First-principles data

Q: What does DD-PBE0 on HSE06 geometries give for Va(C)-S(C) in 4H-SiC (4H polytype, charge +1, spin 1/2, on the hexagonal site of C and the quasi-cubic site of C, about Cs symmetry, nucleus: C with 4 Si at 1.87 to 1.90 Å, 1.88 Å from the atom with the most spin, mean of 2 alike)?
A: The isotropic ¹³C hyperfine coupling a is 22.5 MHz, the axial ¹³C hyperfine coupling b (A∥ = a + 2b) is 7.37 MHz and the net spin on the atom (in its Voronoi cell) is 0.069 electrons.

Task: estimate the r²SCAN on HSE06 geometries result for Sn(C)-O(C) in diamond (C) (charge -1, spin 1/2, about C1 symmetry, nucleus: C with 4 C at 1.48 to 1.56 Å, 1.48 Å from the atom with the most spin) (remark: in a test radical the isotropic part was over 25% off the all-electron value).
Answer: isotropic ¹³C hyperfine coupling a -23.9 MHz and axial ¹³C hyperfine coupling b (A∥ = a + 2b) 1.75 MHz